Simulation summary

AlCe$_{2}$Ru$_{2}$ (Cmce, #64) by r²SCAN => formation enthalpy -0.53 eV/atom